{"formula": "•Ge≡O3 defect near the GeO2/Ge(001) interface", "case": "3.6 Å into the a-GeO2 from interface 2", "xc": "HSE06", "remark": "one site in one model; not converged with the cell's size; this method missed its lab check", "E_t − E_v (+1/0), Ge [eV]": 0.04, "CTL (+1/0) depth below the Ge CBM [eV]": 0.63, "+1/0 CTL referenced to the VBM of amorphous GeO2 [eV]": 3.31, "trap depth below the conduction band of amorphous GeO2, +1/0 transition [eV]": 1.87}
{"formula": "Ge dangling bond (backed by two Ge and one O) with P in place of the Ge near the interface of SiO2 on Ge(001)", "case": "located in Ge, interface 1 at a distance of 0.6 Å", "xc": "HSE06", "remark": "one site in one model; one charge is only metastable; this method missed its lab check", "E_t − E_v (+2/0), Ge [eV]": -1.00}
{"formula": "three-coordinated Ge defect (2 × Ge, 1 × O neighbors) near the interface of Ge(001) with Al2O3", "case": "0.2 Å deep in Ge, interface 2, bottom Ge(001)/Al2O3 interface", "xc": "HSE06", "remark": "one site in one model; a metastable level; this method failed its lab check on Si and SiC", "E_t − E_v (+1/0), Ge [eV]": 0.36, "E_t − E_v (0/-1), Ge [eV]": 0.15}
{"formula": "Ge dangling bond (backed by two Ge and one O) with P in place of the Ge near the interface of HfO2 on Ge(001)", "case": "0.3 Å deep in Ge, interface 2, bottom Ge(001)/HfO2 interface", "xc": "r²SCAN", "remark": "one site in one model; one charge is only metastable; includes a wider rearrangement of the stack; the same calculation in HSE06 missed its lab check", "E_t − E_v (0/-2), Ge [eV]": 0.49}
{"formula": "interstitial H near the interface of pseudomorphic Ge on Si(001)", "case": "2.7 Å into the Si from interface 1, bonded to 1 Ge + 1 Si at charge +1, bonded to 1 Si at charge -1", "xc": "HSE06", "remark": "one site in one model; one charge is only metastable; this method missed its lab check", "E_t − E_v (0/-1), Ge [eV]": -0.53, "CTL (0/-1) depth below the Ge CBM [eV]": 0.97, "E_t − E_v (0/-1), Si [eV]": 0.43, "CTL (0/-1) depth below the Si CBM [eV]": 0.69}